RPBE on r2SCAN geometries run on PtAl2 (Fm-3m, cubic), vacancy-mediated migration of Ni, on Al's site, paired with a vacancy of Al (remark: not checked against measurements) finished: binding energy of the solute–vacancy pair (positive values mean binding) = 0.29 eV
GGA-PBEsol run on SiO2(101) (α-cristobalite, 4.9 single silanols/nm²), band of the skeletal bend at CH bonded to two C and Ru (mixed with the bend of CH bonded to two C and Ru; skeletal bend at Ru bonded to five C and two O; the higher in wavenumber of 2 such; one mode per cell) at the reacting site before the step O-Ru(C5H5)* + HCOOH → O-Ru(O2CH)* + CpH (earlier: RuCp2 binds at O-H and loses Cp as CpH), 1.6 nm² cell (remark: not checked against measurements) finished: IIR per cell (E ⊥ surface) = 2.4 km/mol